Q: What does hybrid DFT (HSE06) give for a N dopant on a C site (N_C) (site 2 of 3) in SnC (P63mc) (1/18 substitution) (remark: doubtful)?
A: The total spin magnetic moment of the cell is 0.500 Bohr magnetons and the largest on-site spin moment is 0.018 Bohr magnetons.

Task: estimate the DFT-PBEsol result for a Bi dopant on a Ge site (Bi_Ge) (site 1 of 3) in ordered Ge0.75Si0.25O2 (P2) (1/6 substitution) (remark: doubtful).
Answer: total spin magnetic moment of the cell 0.254 Bohr magnetons and largest on-site spin moment 0.059 Bohr magnetons

Q: What does vdW-DF-cx give for a Cd dopant on an In site (Cd_In) in ordered In0.5Ga0.5S (P-6m2) (doped with 12.5% cadmium) (remark: doubtful)?
A: The total spin magnetic moment of the cell is 0.197 Bohr magnetons and the largest on-site spin moment is 0.040 Bohr magnetons.

Q: What does DFT (r2SCAN) give for neutral Co on the Ta site (Co_Ta) in trirutile CoTa2O6 (supercell size: 36 atoms)?
A: The total spin magnetic moment of the cell is 18 Bohr magnetons and the largest on-site spin moment is 3.024 Bohr magnetons.

Q: What does DFT (LDA) give for a neutral vacant Nb site (Va_Nb) (site 1 of 2) in Nb4Co4Sn3Pb (P-43m) (supercell size: 24 atoms)?
A: The total spin magnetic moment of the cell is 0.926 Bohr magnetons and the largest on-site spin moment is 0.264 Bohr magnetons.

Task: estimate the DFT-PBEsol result for a neutral Hg vacancy in HgZnO2 (R3m) (28-atom cell).
Answer: total spin magnetic moment of the cell 1.964 Bohr magnetons and largest on-site spin moment 0.218 Bohr magnetons

Q: What does TPSS give for a C dopant on a N site (C_N) (site 2 of 4) in alpha-Si3N4 (P31c) (1/16 substitution)?
A: The total spin magnetic moment of the cell is 1 Bohr magnetons and the largest on-site spin moment is 0.369 Bohr magnetons.

Q: What does PBE+D3(BJ) give for I substituting for S (site 1 of 2) in In3GaSe2S2 (P3m1) (12.5% I) (remark: doubtful: the moment doesn't fit the electron count, so bands are partly filled on this k-mesh)?
A: The total spin magnetic moment of the cell is 0.676 Bohr magnetons and the largest on-site spin moment is 0.054 Bohr magnetons.

Q: What does DFT-PBE give for a neutral O interstitial in WVS2Se2 (P3m1) (24-atom cell)?
A: The total spin magnetic moment of the cell is 0.624 Bohr magnetons and the largest on-site spin moment is 0.301 Bohr magnetons.

Q: What does DFT-PBEsol give for As substituting for S in Mg3SSeTe (Imm2) (1 in 5)?
A: The total spin magnetic moment of the cell is 0.999 Bohr magnetons and the largest on-site spin moment is 0.300 Bohr magnetons.

Q: What does DFT (r2SCAN) give for the neutral N self-interstitial (N_i) in 3C-AlN (supercell size: 54 atoms) (remark: doubtful)?
A: The total spin magnetic moment of the cell is 1 Bohr magnetons.

Q: What does DFT-PBE give for a neutral vacant Si site (Va_Si) in ScYSi2O7 (C2) (supercell size: 33 atoms)?
A: The total spin magnetic moment of the cell is 4 Bohr magnetons and the largest on-site spin moment is 0.935 Bohr magnetons.

Task: estimate the BLYP result for a Zr dopant on a Sc site (Zr_Sc) in MgScSe2I (I-4m2) (1/5 substitution).
Answer: total spin magnetic moment of the cell 0.971 Bohr magnetons and largest on-site spin moment 0.588 Bohr magnetons

Task: estimate the PW91 result for a Zr dopant on a Ta site (Zr_Ta) in Ta2O5 (Cmmm) (doped with 25% zirconium) (remark: doubtful).
Answer: total spin magnetic moment of the cell 0.970 Bohr magnetons

Q: What does DFT-PBEsol give for a Ga dopant on a Si site (Ga_Si) in 3C-SiC (1/16 substitution) (remark: doubtful)?
A: The total spin magnetic moment of the cell is 0.219 Bohr magnetons and the largest on-site spin moment is 0.015 Bohr magnetons.

Task: estimate the DFT (LDA) result for a N dopant on an O site (N_O) (site 5 of 6) in ordered Zr0.5Ti0.5SiO4 (Pm) (doped with 6.25% nitrogen).
Answer: total spin magnetic moment of the cell 1 Bohr magnetons and largest on-site spin moment 0.492 Bohr magnetons

Task: estimate the DFT-PBE result for a neutral vacant In site (Va_In) in Al2InN3 (Cmc21) (supercell size: 48 atoms).
Answer: total spin magnetic moment of the cell 3 Bohr magnetons and largest on-site spin moment 0.444 Bohr magnetons

Task: estimate the DFT (r2SCAN) result for neutral La on the Sr site (La_Sr) in Sr2LaRuO6 (R-3) (supercell size: 30 atoms) (remark: not the ground state).
Answer: total spin magnetic moment of the cell 8 Bohr magnetons and largest on-site spin moment 1.527 Bohr magnetons

Q: What does DFT-PBE give for a Mg dopant on a Na site (Mg_Na) (6-fold site) in Na2FeO4 (Cmcm) (doped with 25% magnesium)?
A: The total spin magnetic moment of the cell is 3 Bohr magnetons and the largest on-site spin moment is 0.899 Bohr magnetons.

Q: What does DFT (LDA) give for a Ga dopant on a Si site (Ga_Si) in ordered MgGe0.5Si0.5N2 (Pc) (1/4 substitution)?
A: The total spin magnetic moment of the cell is 0.947 Bohr magnetons and the largest on-site spin moment is 0.192 Bohr magnetons.

Task: estimate the LAK result for the neutral Sb self-interstitial (Sb_i) in ordered In0.4Al0.6As0.8Sb0.2 (Cm) (supercell size: 30 atoms).
Answer: total spin magnetic moment of the cell 1 Bohr magnetons and largest on-site spin moment 0.228 Bohr magnetons

Q: What does DFT (LDA) give for a neutral H interstitial in rutile TiO2 (P42/mnm) (24-atom cell) (remark: doubtful)?
A: The total spin magnetic moment of the cell is 0.000 Bohr magnetons and the largest on-site spin moment is 0.000 Bohr magnetons.

Task: estimate the DFT-PBEsol result for a neutral Zn-on-S antisite (site 1 of 3) in 6H-ZnS (P63mc) (36-atom cell) (remark: doubtful: the moment doesn't fit the electron count, so bands are partly filled on this k-mesh).
Answer: total spin magnetic moment of the cell 1.875 Bohr magnetons and largest on-site spin moment 0.263 Bohr magnetons

Q: What does DFT (r2SCAN) give for neutral Zn on the Ge site (Zn_Ge) in ZnGeO3 ilmenite (supercell size: 40 atoms)?
A: The total spin magnetic moment of the cell is 2 Bohr magnetons and the largest on-site spin moment is 0.234 Bohr magnetons.

Task: estimate the r2SCANh result for a neutral vacant N site (Va_N) (next to 2 Ge and 1 Si) in ordered Ge1.5Si1.5N4 (R3) (supercell size: 28 atoms) (remark: doubtful).
Answer: total spin magnetic moment of the cell 0.249 Bohr magnetons and largest on-site spin moment 0.045 Bohr magnetons

Task: estimate the DFT-PBE result for neutral Ga on the P site (Ga_P) (site 3 of 4) in ordered Ga0.4Al0.6P0.8As0.2 (Cm) (supercell size: 30 atoms) (remark: doubtful: the moment doesn't fit the electron count, so bands are partly filled on this k-mesh).
Answer: total spin magnetic moment of the cell 1.002 Bohr magnetons and largest on-site spin moment 0.133 Bohr magnetons

Task: estimate the DFT (r2SCAN) result for a Cd dopant on a Na site (Cd_Na) (4-fold site) in Na6PbO5 (I4mm) (doped with 16.7% cadmium) (remark: doubtful).
Answer: total spin magnetic moment of the cell 0.468 Bohr magnetons and largest on-site spin moment 0.073 Bohr magnetons

Task: estimate the revPBE result for a N dopant on an O site (N_O) (site 2 of 6) in HgZnSeSO8 (Pm) (1/16 substitution).
Answer: total spin magnetic moment of the cell 1 Bohr magnetons and largest on-site spin moment 0.311 Bohr magnetons

Q: What does DFT-PBEsol give for a F dopant on an O site (F_O) (4-fold site) in Sc3PO7 (R3m) (doped with 7.14% fluorine)?
A: The total spin magnetic moment of the cell is 1 Bohr magnetons and the largest on-site spin moment is 0.127 Bohr magnetons.

Q: What does DFT (LDA) give for a Cl dopant on a Se site (Cl_Se) in Hf2ZrS5Se (P3m1) (1/4 substitution) (remark: doubtful)?
A: The total spin magnetic moment of the cell is 0.044 Bohr magnetons and the largest on-site spin moment is 0.005 Bohr magnetons.

Q: What does DFT-PBE give for Zn substituting for Al in Ag2GaAlO4 (P-3m1) (1 in 4)?
A: The total spin magnetic moment of the cell is 0.973 Bohr magnetons and the largest on-site spin moment is 0.074 Bohr magnetons.

Task: estimate the WC result for a neutral Cu interstitial defect (Cu_i) in sinoite (Si2N2O) (supercell size: 30 atoms).
Answer: total spin magnetic moment of the cell 0.954 Bohr magnetons and largest on-site spin moment 0.364 Bohr magnetons